Calculations on CaAuBi [P63mc] with OFR2 yield a N(E) within ~0.4 eV of EF of 0.230 states/eV per atom.
Calculations on tetragonal Au₅Pt [P4/mmm, tetragonal] with PET-MAD-S 1.6 (machine-learned potential) yield a mean atomic volume of 17.4 Å³ per atom.
Calculations on LaRuAl3 [Pm-3m] with MACE-MPA-0 (machine-learned potential) yield a formation energy per atom of -0.53 eV per atom.
Calculations on hexagonal Ni₂C [P6₃/mmc, hexagonal] with DFT (r2SCAN) yield a formation energy per atom of 0.24 eV per atom.
With MACE-MPA-0 (machine-learned potential), we obtain for tetragonal GaAlCr₅Mo [P4̄m2, tetragonal] (2 + 2 superlattice) a formation energy per atom of -0.03 eV per atom.
Calculations on monoclinic BaSbO₃ [C2/m, monoclinic] with SevenNet-0 (machine-learned potential) yield a formation energy per atom of -2.07 eV per atom.
With DFT (r2SCAN), we obtain for orthorhombic ZnTi₂O [Cmcm, orthorhombic] a mass per unit volume of 5.862 g/cc, a mean distance to the closest neighbouring atom of 2.178 angstrom, a cell length a of 2.914 angstrom, a cell parameter along the b axis of 16.84 angstrom, a unit cell dimension c of 4.089 angstrom and an average distance from O to its 6 nearest neighbors of 2.131 angstrom.
With DFT (PBEsol), we obtain for Zn2TeSe [I-42d] a hole effective mass mh* harmonically averaged over directions of 0.226 m₀.
With MGGAC, we obtain for NbFe2Pt [P4/mmm] a magnetic moment per atom of 0.72 μB per atom.
With DFT (r2SCAN), we obtain for cubic CdFe₃ [Pm3̄n, cubic] a mean atomic volume of 14.2 Å³ per atom.
Calculations on tetragonal CoLaGe₂Si [I4mm, tetragonal] with HISS+SOC yield a N(E) within ~0.4 eV of EF of 0.255 states/eV per atom.
With mBEEF, we obtain for cubic AlPtCoMn [F4̄3m, cubic] (remark: doubtful: it includes the strain energy of another functional's geometry) a formation energy per atom of -0.83 eV per atom.
With DFT (PBEsol), we obtain for InGaP2 [Cmmm] (3 + 3 superlattice) a hole effective mass mh* harmonically averaged over directions of 0.231 m₀.
With PET-MAD-S 1.6 (machine-learned potential), we obtain for orthorhombic MgSiAsP [I2₁2₁2₁, orthorhombic] (1 + 1 superlattice) a bulk modulus of 66 GPa.
With DFT (r2SCAN), we obtain for monoclinic CuPdTe₂Se₂ [P2, monoclinic] (2 + 2 superlattice) a formation energy per atom of -0.16 eV per atom.
Calculations on orthorhombic Pt₂W [Immm, orthorhombic] with WC yield a N(E) within ~0.4 eV of EF of 0.528 states/eV per atom.